Computed values

crystal	space group	functional	nearest neighbours (Np–O) [Å]	nearest neighbours (Cs–O) [Å]
monoclinic Cs5NpO5	C2/m, no. 12	r2SCAN+U	2.01	2.94